Computed values

formula, symmetry, system, method, remark, result
strontium metagermanate (SrGeO3), "P-1, No. 2", "C incorporated on the O sublattice (C_O), site 2i at 0.31 0.63 0.67", r2SCAN with HSE06 band edges, further charges may be stable, no. of unpaired electrons for defect charge +4 0.00; no. of unpaired electrons for defect charge +2 0.00; no. of unpaired electrons for defect charge +1 1; no. of unpaired electrons for defect charge -1 1; no. of unpaired electrons for defect charge -2 0.00
Li2ZnSnSe4, "Pc, No. 7", antisite Zn on the Sn sublattice (Zn_Sn), r2SCAN with HSE06 band edges, further charges may be stable, ε(2+/0) − E_v 0.31 eV; E_c − ε(2+/0) 2.26 eV; ε(1-/2-) − E_v 1.47 eV; E_c − ε(1-/2-) 1.10 eV
Bi3InSn2Se8, "C2/m, No. 12", Sb incorporated on the Sn sublattice (Sb_Sn), HSE06, -, ε(1+/0) − E_v 0.65 eV; E_c − ε(1+/0) 0.00 eV
ordered CuIn0.5Al0.5Se2, "I-42m, No. 121", "N incorporated on the Se sublattice (N_Se), in the growth that favours it most", r2SCAN with HSE06 band edges, -, formation energy with the Fermi level at midgap 2.61 eV
PbSnTe2, "R3m, No. 160", "Bi incorporated on the Pb sublattice (Bi_Pb), in the growth that favours it most", r2SCAN+rVV10 with HSE06 band edges, further charges may be stable, ΔE_f(q = +1) with the Fermi energy at the VBM 0.17 eV; ΔE_f(q = -1) with the Fermi energy at the VBM 0.35 eV
Pd2Be, "I4/mmm, No. 139", "(001) slab, terminated by Pd over Be", r²SCAN, -, vacuum work function 4.65 eV
NdP3O9, C2221, "(001) surface, ending in half a plane of O over O and PO3, from the bulk band edges", r²SCAN, 4f levels left out, ionization potential 7.69 eV
V0.5Ni0.5B, "Cmcm, No. 63", disordered solid solution, r²SCAN, -, formation energy per atom -0.48 eV per atom
thallium molybdenum purple bronze (TlMo6O17), -, -, r²SCAN, -, Mo–O nearest-neighbor distance 1.73 Å; Tl–O nearest-neighbor distance 2.98 Å
LaYCuSi3, "Fmmm, No. 69", "(001) slab, terminated by a half-occupied layer of La over 2 Si", r²SCAN, -, "surface relaxation Δz of the outer La atoms (relative to the slab center, outward positive) -0.12 Å"
CsTaB2O6, Pmn21, interstitial Cs, r2SCAN with HSE06 band edges, further charges may be stable, no. of unpaired electrons for defect charge +1 0.00; no. of unpaired electrons for defect charge 0 1
ordered In0.5Al0.5P, "I-42d, No. 122", "neutral In vacancy (V_In), In-rich", r²SCAN, -, E_f (unrelaxed) 4.88 eV; change in total magnetic moment 3 Bohr magnetons